With r2SCAN+rVV10, we obtain for rhombohedral SnBiSbTe [R3m] a magnetization M of 0.00 μ_B/atom.
Calculations on monoclinic Ca3NdCu2Al2O10 [P21] (wavelength: 555, thickness: 200) with DFT (r2SCAN) yield a yellowness (b*) of 5, a CIELAB chroma C*ab of 18, a total solar absorptance of a smooth, flat surface of 79 %, a visible light transmittance of a film 200 nm thick of 12 %, a width of the hyperbolic energy window of 0.29 eV and a difference in %R between polarizations (λ = 555 nm) of 2 points.
With r2SCAN, with independent particles, we obtain for monoclinic Zr3TiTa16N24 [C2/m] a k_film(248 nm) of 1.19 and a n_film(248 nm) of 2.62.
With self-consistent phonons (a learned potential corrected by r2SCAN+rVV10, on DFT's structure as the potential relaxed it when warm), we obtain for ScInSe2 [R-3m] a minimum T with no imaginary phonon modes (SCPH + r²SCAN-corrected MLIP) of 0.0 K, a degree of anharmonicity σ at 300 K from SCPH with a machine-learned potential corrected to r2SCAN, neglecting zero-point vibrations of 0.29, a static frequency of the softest cell-doubling mode at 300 K (SCPH, r2SCAN-corrected potential) of 28 cm⁻¹, a static frequency of the lowest-lying zone-centre optic mode at 300 K by SCPH with an interatomic potential corrected to the r2SCAN level of 47 cm⁻¹, a lowest optical phonon frequency at q = 0 in the static limit, if the mode is polar, at 300 K from SCPH with a machine-learned potential corrected to r2SCAN of 47 cm⁻¹ and a lowest static phonon frequency in the supercell at 300 K (SCPH, r2SCAN-corrected potential) of 26 cm⁻¹.